At the PBE0-D3(BJ)/SMD//B3LYP-D4 level, the aqueous cleavage of the Si-N bond of SiF2-NH in the ring SiF2NH(SiH2NH)2 (a cluster model of silicon nitride) by F⁻ (3 further explicit waters, etchant at 1 mol/L, associative path) (remark: this method missed its lab check) shows a Gibbs energy of the third reaction intermediate (adduct) minus the summed Gibbs energies of the individual reactants at 25 °C of 11.9 kJ/mol, a free energy of the Si–N bond-breaking transition state TS4 relative to the isolated reactants at 25 °C of 15.9 kJ/mol and a Gibbs free energy of the product complex relative to the separated reactants at 25 °C of -34.6 kJ/mol.
At the B2GP-PLYP-D3(BJ)//ωB97X-D3(BJ) level, the AlF + H⁺ + 2e⁻ channel in the electron ionization of gas-phase AlHF (remark: not checked against measurements) shows a thermochemical threshold Eth(0 K) of 14.95 eV.
According to r2SCAN-D4//ωB97X-D3(BJ), dissociative electron attachment to gas-phase Zn(SH) giving SH⁻ and Zn (remark: not checked against measurements) has a thermochemical threshold Eth(0 K) of -0.79 eV.
According to ωB97M-V//ωB97X-D3(BJ), the gas-phase dissociative ionization e⁻ + Ge(NHMe)(NEtMe) → Ge(NEtMe)⁺ + NHMe + 2 e⁻ (remark: not checked against measurements) has a thermochemical threshold Eth(0 K) of 9.48 eV.
According to ωB97M-V/SMD//B3LYP-D4 with 12 explicit outer waters, [MoOF5]⁻ in aqueous solution (S = 0 state in an octahedral environment) has a combined IAO charge of all outer-sphere H2O molecules of -0.13 e.
At the ωB97M(2)//PBE0-D3(BJ) level, the gas-phase reaction RuCp(dmpd) + H2 → Ru(dmpd)H + CpH (dmpd: 2,4-dimethylpentadienyl) (remark: not checked against measurements; the saddle lies below the separated products; oxidative addition wasn't searched) shows a one-step barrier height in enthalpy at 298 K with respect to the free reactants of 198.6 kJ/mol.
According to r2SCAN, an O atom (bonded to 2 In and 2 Zn; to 1 In and 2 Zn without the defect; 3.43 Å from the defect) at interstitial H (charge -1; as a hydroxyl; nearest metals Zn at 2.4 Å, Zn at 2.5 Å, Zn at 2.6 Å, In at 3.1 Å and Ga at 3.3 Å) in a-InGaZnO4 at a low density of 5.24 g/cm³ (remark: such values missed their lab check; a learned potential made the glass; metals trap two of the electrons, and in HSE06 such forms are almost never as stable as charge +1; includes a lasting rearrangement of the glass; the sign means little, as η is near 1) has a C_Q(¹⁷O) of -3.51 MHz and a ηQ of 0.97.
At the ωB97M-V/SMD//B3LYP-D4 level, Si-N bond breaking in silicon nitride (modeled by the cluster Si(NHSiH3)3-NH2) by an aqueous HF/HOAc etchant (3 additional explicit water molecules, 1 M preassociated etchant, associative pathway) (remark: this method missed its lab check; ωB97M-V's Si-N barriers are far below those from measured etch rates) shows a Gibbs free energy barrier at 25 °C (largest rise from the reactants or any preceding minimum) of 23.8 kJ/mol and a common logarithm of the transition-state theory (TST) rate per bond per second with 1 molar pre-associated etchant at 25 °C of 8.6.
At the r2SCAN + spin-orbit coupling + Boltzmann transport with a constant mean free path level, intermetallic Pd2Tl (space group Pnma) (relaxed using the r2SCAN functional, b the shortest axis and c the longest) (remark: the same calculation in r2SCAN missed its lab check; so anisotropic that a polycrystal's value can lie far from the mean) shows an apparent Hall density at T = 295 K based on the magnitude of the average RH of 3.46 ×10²² cm⁻³ and a μ_Hall/ℓ (T = 295 K, MFP ℓ in nm) of 1.20 cm²/Vs.
According to rev-vdW-DF2, an adlayer of EtCp on Ni/Si-terminated NiSi(010) (axes b < a < c) (1.73 nm² cell) has a work function Φ at 4.6 nm⁻² of 3.65 eV and a Bader net charge per adsorbed species (mean) at 4.6/nm² of -0.78 e.
At the transition-state theory on r2SCAN+rVV10 (no better than guessing on published processes) level, the initial uptake of HfCl4 after the inhibitor butanethiol (100 Pa; a layer with a one-molecule gap in each cell wherever it stays) on bare Pt(111) versus amorphous SiO2 with 4.1 OH per nm² (precursor at 10 Pa) (remark: this method missed its lab check on sticking probabilities; first steps on ideal surfaces, not a film's selectivity; one patch of a glass that a learned potential made; the limits are for a further step that takes 1 s or no time; the slab has a lower form; this approach missed its lab check on selectivity; uptake on Pt(111) is rough) shows a lower bound on log10(r_uptake on Pt(111) / r_uptake on SiO2) at 150 °C of -6.8, a lower bound on log10(r_uptake on Pt(111) / r_uptake on SiO2) at 250 °C of -8.6, a lower bound on log10(r_uptake on Pt(111) / r_uptake on SiO2) at 350 °C of -9.8, an upper bound on log10 of the uptake-rate ratio, Pt(111) to SiO2, at 150 °C of 0.0, an upper bound on log10 of the uptake-rate ratio, Pt(111) to SiO2, at 250 °C of -0.1 and an upper bound on log10 of the uptake-rate ratio, Pt(111) to SiO2, at 350 °C of -0.2.
According to ωB97M-V//r2SCAN+rVV10 with a CCSD(T) cluster correction, the reaction SiH4(g) + H* → SiH3* + H2(g) (exchange with a surface group; the molecule's Si atom gives one of its own H atoms to the leaving group, and takes the surface's) at a surface Si atom on Si0.75Ge0.25(001) 2×1, H-covered, strained to Si, −1.0% (surface supercell of 2.36 nm²) (remark: not checked against measurements; one random arrangement of the alloy) has an activation energy with respect to the adsorbed reactant of 2.56 eV, a saddle-point energy relative to the separated reactants of 2.30 eV, a reverse reaction barrier relative to the adsorbed product state of 2.48 eV and an overall kinetic barrier for reaction and desorption (largest cumulative climb between any state and a later one) of 2.56 eV.
According to scalar-relativistic CCSD(T), an isolated pair of neutral Cd and La atoms (lowest electronic state found, relative to the separate atoms) (remark: not checked against measurements) has an interaction energy ΔE_int at 1 Å of 290.6 eV, an interaction energy ΔE_int at 1.1 Å of 185.9 eV, an interaction energy ΔE_int at 1.2 Å of 122.1 eV, an interaction energy ΔE_int at 1.3 Å of 82.26 eV, an interaction energy ΔE_int at 1.4 Å of 56.58 eV and an interaction energy ΔE_int at 1.5 Å of 39.49 eV.
At the r2SCAN+rVV10 level, the reaction Hf-O + H2O → Hf-OH + H-O of one molecule with one Hf-O bond in amorphous Hf2Si2O5N2 (at one 1.96 Å bond picked for a low product, with the attacked Hf bonded to 6 O, and the leaving O to 2 Hf at an angle of 147° to the bond) (remark: this method missed its lab check on reaction energies; a learned potential made the glass; other bonds change too; the search is unsure in glasses with a metal; the attacked bond doesn't fully break) shows a reaction energy ΔE referenced to the isolated molecule and the bare glass, negative if favorable of -2.45 eV.
According to r2SCAN+rVV10//rev-vdW-DF2, the reaction RhCl(PF3)2* → RhCl(PF3)* + PF3* on Rh(111) precovered with 10.2 Si per nm² (1.57 nm² cell) (remark: the same calculation in rev-vdW-DF2 missed its lab check on clean surfaces' barriers; the surface itself rearranges; only an estimate, as no saddle converged; the slab's lower magnetic state isn't used) has a transition-state energy referenced to the vapor-phase reactant of -3.68 eV.
According to rev-vdW-DF2, dissociation of adsorbed CCCC into adsorbed CCC and adsorbed C on the Si-terminated (112) surface of tetragonal MoSi2 (remark: this method missed its lab check) has an energy barrier for the surface reaction from the adsorbed initial state of 1.82 eV.
At the r2SCAN+rVV10 level, wurtzite AlN doped with 16.7% Y on the cation sites, with the dopants aligned in continuous columns along the c axis (fully relaxed Al40Y8N48 supercell) shows a unit-cell volume per cation site of 22.78 Å3, an axial ratio of 1.569 and a mean wurtzite u value of 0.3881.
According to PBEsol + Boltzmann transport with electron-phonon scattering, the platinum telluride PtTe (space group R-3m) (remark: the same calculation in r2SCAN missed its lab check; without dispersion, so weakly bound layers or chains may lie too far apart) has a phonon-limited electrical resistivity along a at 295 K of 10.2 uOhm cm, a ρph along the c axis at 295 K of 19.7 uOhm cm, a phonon-limited resistivity 3/Tr(σ) at 295 K of 12.1 uOhm cm and an electron mean free path λ at 295 K, from the ρλ product and the phonon-limited resistivity of 8.82 nm.
At the r2SCAN+rVV10//rev-vdW-DF2 level, Ta(CH3)2NCl2* on the N-terminated ε-TaN(10-11) surface (remark: the same calculation in rev-vdW-DF2 missed its lab check; some starts fell apart, so it may be short-lived) shows a formation energy w.r.t. Ta(s) + CH4(g) + HCl(g) + NH3(g) + H2(g) of -4.94 eV.
At the r2SCAN level, the Rh interstitial (Rh(i)) in wurtzite gallium(III) nitride (spin state with total moment 1 μB for defect charge 0 and 0 μB for defect charge -1, metastable form of the defect at charge 0) shows an offset ΔQ of the potential energy curve minima for charge states 0 and -1 of 1.35 amu^½ Å and a maximum displacement of any atom between the q = 0 and q = -1 geometries of 0.14 angstrom.
According to TASK, near-interfacial oxygen vacancy in the SiO2/Si(110) system (distance to interface 1 = 0.2 Å, in a-SiO2, Si coordination number 2) (remark: one site in one model; one charge is only metastable; not converged with the cell's size; the same calculation in HSE06 missed its lab check) has a +2/+1 trap level above the silicon valence band edge of -0.36 eV and a +2/0 trap level above the silicon valence band edge of -1.24 eV.
At the B2GP-PLYP-D3(BJ)//ωB97X-D3(BJ) level, the reaction Ir(SiH3)(CO)4(g) + e⁻ → Ir(SiH3)(CO)3(g) + CO⁺(g) + 2e⁻ (remark: not checked against measurements) shows a thermochemical threshold Eth(0 K) of 15.32 eV.
According to LDA, polar orthorhombic (Pca2_1) Hf0.5Zr0.5O2, Al on 3.12% of cation sites, Y on 3.12% of cation sites, compensating O vacancies on 1.56% of O sites (0 GPa, one Hf15Zr15AlYO63 quasirandom supercell, spatially uniform +P to −P switching, cross-plane oxygen motion through Pbcm) (remark: the same calculation in r2SCAN+rVV10 missed its lab check; real films switch at far lower fields) has an intrinsic coercive field from the maximum slope of the switching path, forward of 15.0 MV/cm and an intrinsic Ec from the steepest slope of the path (backward) of 14.6 MV/cm.
At the r2SCAN-D4//ωB97X-D3(BJ) level, O-atom loss on electron ionization of gaseous TeO2Br (products: TeOBr⁺ + O + 2 e⁻) (remark: not checked against measurements) shows a thermochemical threshold Eth(0 K) of 11.67 eV.
At the harmonic transition-state theory on RPBE//rev-vdW-DF2 level, C–F bond scission of adsorbed CF to C* and F* on Ir(111) shows a log10(kf/s⁻¹) at 200 °C of -4.2, a log10(kf/s⁻¹) at 300 °C of -1.2, a log10(kf/s⁻¹) at 400 °C of 0.9 and a log10 kb (s⁻¹ per site, unit coverages) at 300 °C of 4.1.
At the PBEsol (partly with r2SCAN force constants) + T-matrix level, Nb on C's site in C (space group Fd-3m) (charge -1, 2 unpaired electrons) (remark: not checked against measurements; leaves out scattering by the defect's spin or reorientation; from a small supercell, whose images affect the defect strongly) shows a ν_res for phonon scattering of 4.7 THz.
According to optB88-vdW//rev-vdW-DF2, surface decomposition of SiHI* to SiI* + H* on the Si termination of CoSi2(111) (remark: not checked against measurements) has a reaction energy relative to isolated adsorbed species, without coadsorbate interactions of 0.02 eV.
At the PBE0-D3(BJ)//ωB97X-D3(BJ) level, the gas-phase oxidative addition Rh(EtCp)(CO) + HCl → RhH(EtCp)Cl(CO) (remark: the same calculation in ωB97M-V missed its lab check on transition metals' reaction enthalpies) shows an enthalpy change from reactants to products at 298 K of -166.4 kJ/mol.
At the HSE06 level, a Ga vacancy with added 2 H near the interface of amorphous SiO2 on amorphous InGaZnO4 (model 2) (2.4 Å into the a-InGaZnO4 from interface 1) (remark: one site in one model; the defect moves or rebonds away from this site; this method missed its lab check) shows an isotropic hyperfine coupling constant A_iso of the 17O nucleus with the most spin density, charge state +2 of -51.4 MHz.
At the r2SCAN+rVV10 level, Hf(NEt2)4 adsorbed on TiN(111), with a full layer of NH in the places of the next N (not dissociated, surface concentration 0.68E14 cm-2) (remark: an idealized termination) shows an E_def(surface) of 0.02 eV, a distortion energy of the adsorbate, E_dist,ads of 0.09 eV, an interaction energy between the distorted adsorbate and distorted surface of -1.17 eV and a nonlocal dispersion contribution to the adsorption energy of -0.95 eV.
According to HSE06, an N dangling bond (backed by two Si) near the interface of Si2N2O on Si(001) (4.6 Å into the amorphous Si2N2O from interface 1, total charge 0, reaction: N-H + H′2 → N-H′ + HH′) (remark: one path at one site in one model; not checked against measurements) has an initial-state energy relative to the isolated neutral passivated site and gas-phase H2 of 0.57 eV, a transition-state energy relative to the isolated neutral passivated site and gas-phase H2 of 2.26 eV and an E_final − [E(isolated neutral passivated site) + E(H2, gas)] of 0.57 eV.
At the r2SCAN+rVV10 on r2SCAN geometries level, a single Ga interstitial in H-free a-SiOC containing 9% C (EF at midgap) (remark: not checked against measurements; the glass is a bond-switching model) shows a thermodynamically stable charge state of 1 e.